First-principles data

Formula & Symmetry & System & Method & Remark & Result \\
\hline
tetragonal RuIn$_3$ & P4$_2$/mnm, no. 136 & +2.4% uniaxial strain parallel to [110] & r²SCAN & - & lowest ω$_{opt}$(Γ) (< 0 if imaginary) 50.00 cm-1 \\
FeMoAl & P-3m1 & - & WC & not the ground state & D(E) averaged from about 0.4 eV below to about 0.4 eV above E$_F$ 0.742 states/eV per atom; spin polarisation in the vicinity of the Fermi level 21.03 %; largest atomic spin magnetic moment 1.705 μB \\
tetragonal Mg$_3$CdSe$_4$ & P$\bar{4}$m2, no. 115 & - & HSE & - & theoretical direct band gap 2.898 eV \\
tetragonal In$_2$AlGaSe$_4$ & I$\bar{4}$2m, no. 121 & cell parameters taken from In$_2$AlGaTe$_4$ & PET-MAD-S 1.6 (machine-learned potential) & without LO-TO splitting & highest-frequency Γ mode without LO–TO splitting 346 cm-1 \\
SrZrF6 & Fm-3m & - & r²SCAN+SOC & - & average volume per atom 22 A^3/atom \\
trigonal YHf$_2$N$_3$ & P$\bar{3}$m1, no. 164 & +2% uniaxial deformation along [0001], cell otherwise fixed & SevenNet-0 (machine-learned potential) & - & lowest ω$_{opt}$(Γ) (< 0 if imaginary) 77.25 cm-1 \\
hexagonal CaYPd$_4$Zn$_2$ & P$\bar{6}$m2, no. 187 & - & GGA-PBEsol & - & D(E) averaged from about 0.2 eV below to about 0.2 eV above E$_F$ 0.405 states/eV per atom; shear modulus (VRH average) 35.97 GPa; Hill Young's modulus E$_H$ 95.13 GPa; elastic stiffness constant C$_{11}$ 157.8 GPa; elastic stiffness constant C$_{12}$ 84.05 GPa; elastic stiffness constant C$_{13}$ 57.61 GPa \\
orthorhombic In$_2$GaBBi$_2$Sb$_2$ & Pmm2, no. 25 & - & AM05 & doubtful: it includes the strain energy of another functional's geometry & E$_{form}$ 0.2 eV per atom \\